DFT results

Within r²SCAN+rVV10, a C atom (in C2H2; bonded to H and C, and to 3 Mo of the surface; one of 2 alike) of reacted C2H4 (split into C2H2 (on Mo) and 2 × H (on Mo)) on bare Mo(110) (coverage 0.89 per nm²) (remark: other products may be lower) is found to have a d(C–H) of 1.09 angstrom, a bond distance R(C–C) of 1.45 angstrom, a shortest C(adsorbate)–Mo(surface) bond length of 2.19 angstrom, a maximum C–Mo bond distance to the substrate of 2.27 angstrom and a vertical distance above the highest heavy atom of the adsorbate-free surface of 1.5 angstrom.
Within PBE0-D3(BJ)/SMD//B3LYP-D4, the H3PO4-aided attack of water that breaks the Ge–Ge bond of the Ge cluster model Ge(GeH3)(OH)2-GeH3 in the aqueous phase (3 further explicit waters, etchant at 1 mol/L, an alternative to the lowest path found, direct path with no adduct) (remark: this method missed its lab check; ωB97M-V's barriers for Ge and SiGe are far above those from measured etch rates) is found to have a Gibbs free energy of activation ΔG‡ at 25 °C for the greatest climb from the reactants or any previously reached minimum of 135.0 kJ/mol.
A Ga atom (bonded to 5 O; to 4 O without the defect; 3.26 Å from the defect) at an O vacancy holding one H (charge +1; as H on metal; the missing O was bonded to 2 In, 1 Ga and 1 Zn; nearest metals In at 2.0 Å, Zn at 2.2 Å, In at 2.8 Å, Ga at 3.3 Å and Ga at 3.5 Å) in amorphous phase of InGaZnO4 (270 K/ps quench) was studied in HSE06 on r²SCAN geometries (remark: such values missed their lab check; a learned potential made the glass; includes a lasting rearrangement of the glass), where its nuclear quadrupole coupling constant C_Q of ⁷¹Ga equals -5.5 MHz.
Within CCSD(T)//ωB97X-D3(BJ), the gas-phase electron-impact dissociative ionization e + CH3CHF2 → CHF2⁺ + CH3 + 2e (parent molecule: 1,1-difluoroethane) is found to have a thermochemical threshold at 0 K of 12.78 eV.
Within transition-state theory on ωB97M-V//r²SCAN+rVV10, the reaction Si-H* + HfCp(OMe)3 → Si-OMe* + HfH(C5H5)(OMe)2 (HfCp(OMe)3 = (cyclopentadienyl)trimethoxohafnium) on Si(100)-(2×1), with one H on each dimer atom (1.18 nm² cell, gas at 10 Pa) (remark: not checked against measurements) is found to have an E_A (Arrhenius) for volatile product desorption at 250 °C of 0.78 eV and a log10 of the desorption rate constant of the gaseous product in s⁻¹ at 250 °C of 11.8.
A C atom (bonded to O and 2 C; one of 6 alike) of gaseous tris(acetylacetonato)rhodium (Rh(acac)3) (isolated molecule) was studied in r²SCAN on r²SCAN+rVV10 geometries, where its C Bader charge (ground state) equals 0.77 e and its Bader charge of C with the core hole (hole charge included) equals -0.37 e.
Within rev-vdW-DF2//r²SCAN+rVV10, the reaction Y(acac)* + 2 F* → Y vacancy + YF2(acac)(g) at a top Y atom (originally bonded to 8 F) on YF3(010) surface (1.66 nm² cell) (remark: not checked against measurements) is found to have an energy change on desorption of the etch product of 4.83 eV.
Within ωB97M(2)//PBE0-D3(BJ), the gas-phase reaction WOCl4(OMe2) → WOCl4 + Me2O (remark: this method missed its lab check) is found to have a bond dissociation energy at 298 K (as an enthalpy) of 75.0 kJ/mol.
gaseous Si(NEtMe)(OMe)3 (name: (ethylmethylamino)trimethoxysilane) was studied in ωB97M-V without VV10//ωB97X-D3(BJ) (remark: not checked against measurements), where its mean static electronic polarizability ⟨α⟩ equals 17.4 Å3.
a Si dangling bond (backed by two Ge and one Si) near the interface of HfO2/SiO2 on Si0.75Ge0.25(001) strained to Si (0.6 Å into the Si0.75Ge0.25 from interface 4, the lower (001) face of Si0.75Ge0.25 against SiO2, total charge 0, reaction: Si-H + HF → Si-F + H2) was studied in HISS (remark: one path at one site in one model; not checked against measurements), where its E(initial) w.r.t. isolated passivated site (q = 0) + gas-phase HF equals -0.02 eV, its relative energy of the transition structure (zero: neutral passivated defect alone + gaseous HF) equals 1.84 eV and its E(separated products) − E(separated reactants) equals -0.67 eV.
Within LAK on r²SCAN geometries, an O atom (of a hydroxyl; neighbours In at 2.10 Å (which has 6 O), In at 2.20 Å (6 O), In at 2.27 Å (6 O); H at 1.037 Å; 1.04 Å from the defect) at interstitial H (charge +1; as a hydroxyl; nearest metals In at 2.5 Å, In at 2.6 Å, In at 2.8 Å, In at 2.9 Å and In at 2.9 Å) in amorphous oxide with a metal composition of In:Ga:Zn = 10:1:1 (remark: such values missed their lab check; a learned potential made the glass; the structure isn't a minimum in HSE06; includes a lasting rearrangement of the glass) is found to have a C_Q(¹⁷O) of 4.07 MHz and an asymmetry parameter of the nuclear quadrupole interaction of 0.49.
an isolated pair of neutral F and S atoms (lowest electronic state found, spin-unrestricted) was studied in scalar-relativistic r²SCAN, where its N↑ − N↓ at 0.35 Å separation equals 1, its N↑ − N↓ at 0.4 Å separation equals 1, its N↑ − N↓ at 0.45 Å separation equals 1, its N↑ − N↓ at 0.5 Å separation equals 1, its N↑ − N↓ at 0.6 Å separation equals 1 and its N↑ − N↓ at 0.7 Å separation equals 1.